Simulation summary

1. low-density a-InGaZnO4 model with ρ = 4.75 g·cm⁻³, In atom (bonded to 5 O; 3.79 Å from the defect) at an O vacancy holding one H (charge -1; as H on metal; the missing O was bonded to 1 In, 2 Ga and 1 Zn; nearest metals Ga at 1.9 Å, Ga at 2.2 Å, In at 2.3 Å, Ga at 2.9 Å and Zn at 3.0 Å): HSE06 on r2SCAN geometries (remark: such values missed their lab check, which had only other elements; a learned potential made the glass; metals trap two of the electrons, and in HSE06 such forms are almost never as stable as charge +1) ¹¹⁵In C_Q 209 MHz